When orthorhombic CuLaBaTeSe2 in Pnma, no. 62 is calculated with r2SCAN+rVV10, the E_above_hull is 26 meV/atom, the E_coh per atom is 4.82 eV atom⁻¹, the density ρ is 6.20 g/cm^3 and the ΔE_f with SOC is -1.734 eV atom⁻¹.

When monoclinic VLiF4 in P2/c, no. 13 is calculated with r2SCAN+U, the E_f is -3.20 eV atom⁻¹.